{"compound": "ordered In₀.₅Al₀.₅Bi", "space_group": "Amm2", "system": "(010) facet, 6.0 Å film", "method": "PBE+D3(BJ)", "remark": "doubtful: it includes the strain energy of another functional's geometry", "surface energy [J/m2]": 0.46}